Calculated properties

SiBr2I2* dissociation to SiBr2I* + I* over Si-terminated TiSi(210) (lattice constants b < c < a) by harmonic transition-state theory on r2SCAN+rVV10//rev-vdW-DF2 (remark: the same calculation in rev-vdW-DF2 missed its lab check on barriers; it probably has a faster way to split; no saddle, as the path falls straight to the products; further bonds break past the saddle) => log10 of the backward rate constant in site⁻¹ s⁻¹ at 300 °C and unit coverages 3.5, log₁₀ of the surface reaction probability per collision from the gas phase at 300 °C 0.0
bond-breaking step N2O* → N2* + oxygen adatom on molybdenum (110) with a preadsorbed CH2CHCHCH2 density of 1.8 nm⁻², A = 1.12 nm² by harmonic transition-state theory on RPBE//rev-vdW-DF2 (remark: the layer has a lower arrangement that the search missed; the layer rearranges into a higher form than its reference, and a lower one may exist; no saddle, as the path falls straight to the products) => log10 of the backward rate constant in site⁻¹ s⁻¹ at 300 °C and unit coverages -15.6, decadic logarithm of the reactive sticking coefficient at 300 °C in the absence of blocking by the layer 0.0
the reaction SiH2Cl2* → SiH2Cl* + Cl* on Si-terminated NiSi2(111) precovered with 8.7 Cl per nm², 1.15 nm² cell by harmonic transition-state theory on rev-vdW-DF2 (remark: this method missed its lab check on clean surfaces' barriers; the surface itself rearranges; the layer rearranges into a higher form than its reference, and a lower one may exist; the barrier may be too high, as the path starts above the reactants' lowest state) => log10 of the backward rate constant in site⁻¹ s⁻¹ at 300 °C and unit coverages 0.8
dissociation of adsorbed SiCl2I into adsorbed SiCl2 and I on Mo/Si-terminated tetragonal MoSi2(110) by harmonic transition-state theory on r2SCAN+rVV10//rev-vdW-DF2 (remark: the same calculation in rev-vdW-DF2 missed its lab check on barriers) => log10 of the backward rate constant in site⁻¹ s⁻¹ at 300 °C and unit coverages 10.7
splitting of surface-bound HCOOH into surface-bound HCOO and H on the ruthenium (10-15) surface already carrying 1.8 ethylcyclopentadienyl ligands per square nanometer, A = 1.69 nm² by harmonic transition-state theory on r2SCAN+rVV10//rev-vdW-DF2 (remark: the same calculation in rev-vdW-DF2 missed its lab check on clean surfaces' barriers) => log10 of the backward rate constant in site⁻¹ s⁻¹ at 300 °C and unit coverages -4.4
the reaction Cu(CH3N(CH3)CH2C(CH3)O)(dmap)* → Cu(dmap)* + CH3N(CH3)CH2C(CH3)O* on Al/Cu-terminated θ-CuAl2(101), dmap: 1-dimethylamino-2-propoxide by harmonic transition-state theory on RPBE//rev-vdW-DF2 => log10 of the backward rate constant in site⁻¹ s⁻¹ at 300 °C and unit coverages -0.3
reaction Ni(tmeda)(CH3)Cl* → Ni(tmeda)Cl* + CH3* on Al-terminated NiAl(100), tmeda: tetramethylethylenediamine by harmonic transition-state theory on optB88-vdW//rev-vdW-DF2 (remark: the same calculation in rev-vdW-DF2 missed its lab check on barriers; the saddle has no imaginary mode on a rigid slab) => log10 of the backward rate constant in site⁻¹ s⁻¹ at 300 °C and unit coverages -0.8
reaction CoCp(CO)2* + O* → Co(cyclo[CCHCHCHCH])(CO)2* + OH* on Co(0001) by harmonic transition-state theory on rev-vdW-DF2 (remark: this method missed its lab check on barriers; a ligand is bound by another atom than usual; an adsorbate's ring lies on the surface, and has nearly left its metal) => log10 of the backward rate constant in site⁻¹ s⁻¹ at 300 °C and unit coverages 4.2
reaction Pt(CH3)(Cp)* → Pt(Cp)* + CH3* on Pt(111) by harmonic transition-state theory on r2SCAN+rVV10//rev-vdW-DF2 (remark: the same calculation in rev-vdW-DF2 missed its lab check on barriers) => log10 of the backward rate constant in site⁻¹ s⁻¹ at 300 °C and unit coverages 7.5
SiH3CH3* → CH3* + SiH3* step on Si-terminated C54 TiSi2(111) at an I pre-coverage of 5.9 nm⁻², A = 1.36 nm² by harmonic transition-state theory on rev-vdW-DF2 (remark: this method missed its lab check on clean surfaces' barriers; the surface itself rearranges; the layer has a lower arrangement that the search missed; DFT didn't follow the whole path) => log10 of the backward rate constant in site⁻¹ s⁻¹ at 300 °C and unit coverages -0.6
the reaction SiH3CH3* → SiH2CH3* + H* on Ru/Si-terminated CsCl-type RuSi(110) precovered with 14.4 Si per nm², 0.97 nm² cell by harmonic transition-state theory on rev-vdW-DF2 (remark: this method missed its lab check on clean surfaces' barriers; the surface itself rearranges) => log10 of the backward rate constant in site⁻¹ s⁻¹ at 300 °C and unit coverages 2.8
CH3CH(CH2)CH3* → CH3C(CH2)CH3* + H* on Al-terminated Al3Ta(110) with 17.2 Al/nm² preadsorbed, A = 1.4 nm² by harmonic transition-state theory on r2SCAN+rVV10//rev-vdW-DF2 (remark: the same calculation in rev-vdW-DF2 missed its lab check on clean surfaces' barriers) => log10 of the backward rate constant in site⁻¹ s⁻¹ at 300 °C and unit coverages 7.3
surface reaction Rh(cyclo[CH2CHCHCHCHCH])_ads → Rh_ads + cyclo[CH2CHCHCHCHCH]_ads on Rh(100) by harmonic transition-state theory on rev-vdW-DF2 (remark: this method missed its lab check on barriers) => log10 of the backward rate constant in site⁻¹ s⁻¹ at 300 °C and unit coverages 8.4
decomposition of chemisorbed or physisorbed SiClCH2CHCH2 to surface-bound SiCH2CHCH2 and Cl on Co/Si-terminated CoSi2(110) by harmonic transition-state theory on optB88-vdW//rev-vdW-DF2 (remark: the same calculation in rev-vdW-DF2 missed its lab check on barriers) => log10 of the backward rate constant in site⁻¹ s⁻¹ at 300 °C and unit coverages 9.4
SiH3CH3* → SiH2CH3* + H* step on Si-terminated NbSi2(10-12) at a CH3 precoverage of 7.8 nm⁻², A = 1.53 nm² by harmonic transition-state theory on RPBE//rev-vdW-DF2 (remark: the surface itself rearranges; the layer rearranges into a higher form than its reference, and a lower one may exist; an adsorbed state may be short-lived; the barrier may be far too high, as the path may not begin at the reactant's lowest pose; may include a further rebuilding of the surface) => log10 of the backward rate constant in site⁻¹ s⁻¹ at 300 °C and unit coverages 5.8
SiH2I2* → SiH2I* + I* on Cl-precovered Ni/Si-terminated NiSi(111) (6.9 Cl/nm²), A = 1.16 nm² by harmonic transition-state theory on r2SCAN+rVV10//rev-vdW-DF2 (remark: the same calculation in rev-vdW-DF2 missed its lab check on clean surfaces' barriers; the barrier may be too low, as DFT didn't follow the whole path) => log10 of the backward rate constant in site⁻¹ s⁻¹ at 300 °C and unit coverages -2.7, decadic logarithm of the reactive sticking coefficient at 300 °C in the absence of blocking by the layer -12.0
elementary step CO2* → CO* + O* on CoAl(110) (Al/Co termination) precovered with 6.6 CO nm⁻², A = 0.91 nm² by harmonic transition-state theory on RPBE//rev-vdW-DF2 (remark: the layer rearranges into a higher form than its reference, and a lower one may exist) => log10 of the backward rate constant in site⁻¹ s⁻¹ at 300 °C and unit coverages -2.2
the reaction MoCl5* + SiH3* → MoCl4* + SiH3Cl* on Si-terminated Mo5Si3(110) by harmonic transition-state theory on r2SCAN+rVV10//rev-vdW-DF2 (remark: the same calculation in rev-vdW-DF2 missed its lab check on barriers; a bond is so stretched that an adsorbate may be little more than its pieces; a much lower path may exist; only an estimate, as no saddle converged; further bonds break past the saddle) => log10 of the backward rate constant in site⁻¹ s⁻¹ at 300 °C and unit coverages -12.2
NH3(ads) → NH2(ads) + H(ads) on acetylacetonate-covered Ir(211) (1.6 ligands/nm²), 1.82 nm² cell, acac: acetylacetonate by harmonic transition-state theory on rev-vdW-DF2 (remark: this method missed its lab check on clean surfaces' barriers; the layer has a lower arrangement that the search missed; counts from the reactant's rearranged layer; the search may have missed a lower arrangement of the layer) => log10 of the backward rate constant in site⁻¹ s⁻¹ at 300 °C and unit coverages -0.2
Al(CH3)3I* dissociation to Al(CH3)3* + I* on the (110) face of Al-terminated D0₂₃ (ZrAl3-type) ZrAl3 by harmonic transition-state theory on r2SCAN+rVV10//rev-vdW-DF2 (remark: the same calculation in rev-vdW-DF2 missed its lab check on barriers; only an estimate, as no saddle converged) => log10 of the backward rate constant in site⁻¹ s⁻¹ at 300 °C and unit coverages 5.8
reaction HfBr4* + SiH3* → HfBr3* + SiH3Br* on HfSi(210) with Si termination (axis convention b < c < a) by harmonic transition-state theory on rev-vdW-DF2 (remark: this method missed its lab check on barriers; close to its periodic image, so may depend on the cell's size) => log10 of the backward rate constant in site⁻¹ s⁻¹ at 300 °C and unit coverages 2.7
Cl transfer to the surface (SiCl4* → SiCl3* + Cl*) on the Si-terminated (112) slab of tetragonal WSi2 with a preadsorbed O layer of 2.4 atoms nm⁻², A = 1.24 nm² by harmonic transition-state theory on rev-vdW-DF2 (remark: this method missed its lab check on clean surfaces' barriers; the surface itself rearranges; the layer has a lower arrangement that the search missed; counts from the reactant's rearranged layer; the top may be too high, as its layer is in a higher form than the reactant's) => log10 of the backward rate constant in site⁻¹ s⁻¹ at 300 °C and unit coverages -8.8
reaction AlCpI2* → AlI2* + (Cp)* on Al/Cu-terminated η2-CuAl(001) (axes b < c < a) by harmonic transition-state theory on rev-vdW-DF2 (remark: this method missed its lab check on barriers) => log10 of the backward rate constant in site⁻¹ s⁻¹ at 300 °C and unit coverages 4.9, log₁₀ of the surface reaction probability per collision from the gas phase at 300 °C 0.0
dissociation of Ru(cyclo[CH2CHCHCHCHCH])(C6H6)* into Ru(C6H6)* and cyclo[CH2CHCHCHCHCH]* on Al/Ru-terminated RuAl(110) by harmonic transition-state theory on optB88-vdW//rev-vdW-DF2 (remark: the same calculation in rev-vdW-DF2 missed its lab check on barriers) => log10 of the backward rate constant in site⁻¹ s⁻¹ at 300 °C and unit coverages -0.9